Computed values

Compound  System  Theory  Remark  Quadrupole coupling C_Q of ¹¹⁵In [MHz]
a-InGaZnO (In:Ga:Zn = 4:1:1)  In atom (bonded to 5 O; to 6 O without the defect; 2.54 Å from the defect) at an O vacancy (charge +2; the missing O was bonded to 3 In; nearest metals In at 2.3 Å, In at 2.5 Å, In at 2.8 Å, In at 3.0 Å and In at 3.1 Å)  HSE06 on r2SCAN geometries  such values missed their lab check, which had only other elements; a learned potential made the glass  135